w-AlN, N_Al defect, charge -3, spin 1/2, about C1 symmetry, nucleus: N with 1 N at 1.34 Å and 2 Al at 1.79 to 1.97 Å, part of the defect and with the most spin by PBEsol on HSE06 geometries -> isotropic hyperfine parameter A_iso of ¹⁴N 15.5 MHz, ¹⁴N anisotropic hyperfine constant b (A∥ = a + 2b) 20.9 MHz, ¹⁴N nuclear quadrupole coupling constant -4.20 MHz, atomic spin population (Voronoi partitioning) 0.404 electrons
ZrO2:Be (6.25 cat%) in the monoclinic P21/c phase with compensating V_O on 3.12% of sites, fully relaxed, single Zr30Be2O62 SQS by r²SCAN+rVV10 -> lattice angle β 99.5 °, volume/cation 35.07 Å3
the gas-phase reaction HfCl4 + SiH(OSiH3)3 → Hf(Si(OSiH3)3)Cl3 + HCl, second reactant: a molecular model of a hydride; surface modeled: silica by r²SCAN-D4 on a saddle from the learned potential OrbMol-v2 (remark: not checked against measurements; DFT didn't confirm this saddle) -> singlet transition-state energy without ZPE relative to the free reactants 147.7 kJ mol⁻¹
SiH2F2 adspecies on the Si termination of Mo3Si(110) by r²SCAN+rVV10//rev-vdW-DF2 (remark: the same calculation in rev-vdW-DF2 missed its lab check) -> binding energy to the surface (negative if bound) -1.65 eV, formation energy relative to HF(g), SiH4(g) and H2(g) -4.25 eV
Al(CH3)ClF* → Al(CH3)Cl* + F* on the Al-terminated Al3Ti(110) surface by harmonic transition-state theory on r²SCAN+rVV10//rev-vdW-DF2 (remark: the same calculation in rev-vdW-DF2 missed its lab check on barriers) -> base-10 logarithm of the forward reaction rate constant in s⁻¹ at 200 °C 6.0, base-10 logarithm of the forward reaction rate constant in s⁻¹ at 300 °C 7.2, base-10 logarithm of the forward reaction rate constant in s⁻¹ at 400 °C 8.0, log₁₀(k_−1/s⁻¹), reverse step, per site with θ = 1 for each reacting adsorbate, T = 300 °C 10.9, log10 of the probability of reaction per surface impingement from the gas at 300 °C 0.0
gas-phase dissociative ionization e⁻ + InBr3(OMe2) → InBr2(OMe2) + Br⁺ + 2 e⁻ by r²SCAN-D4//ωB97X-D3(BJ) (remark: not checked against measurements) -> 0 K thermochemical threshold energy 15.19 eV
gaseous CF3I, name: trifluoroiodomethane by ωB97M-V//ωB97X-D3(BJ) (remark: not checked against measurements) -> electron affinity (adiabatic) 1.19 eV, E(neutral) − E(anion) at the anion's equilibrium geometry 2.84 eV
organosilicate glass (SiCOH) with 25% of its bridges as Si-CH2-Si (Si32C16O48H32 model), reaction Si-O + NH3 → Si-NH2 + H-O of one molecule with one Si-O bond, representative scissile bond of 1.64 Å, attacked Si center bearing 2 O and 2 C, departing O 2-fold coordinated by Si with a bond angle of 131° by r²SCAN+rVV10 (remark: the glass is a bond-switching model) -> ΔZPE of the pre-reaction complex (vs. free molecule + bare glass) 0.07 eV
gaseous TiCl3(OSiH3)⁺, doublet, cation of: trichloro(siloxo)titanium by ωB97X-D3(BJ) (remark: the ion is at best metastable) -> ZPE 0.927 eV
ZnSe (F-43m), calcium replacing zinc at the intrinsic stacking fault on the (111) plane, q = 0 by r2SCAN -> net atomic charge of Ca from Bader analysis, site nearest the fault plane 1.48 e, dNN(Ca), site closest to fault plane 2.744 Å, Bader charge of Ca far from the fault 1.48 e, nearest-neighbor distance of Ca far from the fault 2.742 Å, relaxation volume at a bulk-like site far from the fault plane 20.9 Å3
β-Si3N4 (P63/m), N on Si's site, charge -2, C1 symmetry by PBEsol at r²SCAN's lattice (remark: the defect has a further local mode, which wasn't calculated) -> mean separation of the defect's nitrogen atom from 2 neighbouring nitrogen atoms 1.427 Å
a-In-Zn-O (cation ratio In:Zn = 1:5), O atom (bonded to 1 In and 3 Zn; 3.01 Å from the defect) at an O vacancy holding one H (charge +1; as H on metal; the missing O was bonded to 4 Zn; nearest metals Zn at 1.8 Å, Zn at 1.8 Å, Zn at 2.4 Å, Zn at 2.9 Å and Zn at 3.1 Å) by r2SCAN (remark: not checked against measurements; a learned potential made the glass; without the cell's charged background, about 0.2 eV higher per unit of positive charge; with the core hole its sign may differ) -> O 1s XPS binding energy shift (initial-state approximation) referenced to the mean of all O sites in the defect-free film 0.23 eV, initial-state chemical shift of the O 1s XPS binding energy from the same atom's defect-free value 0.21 eV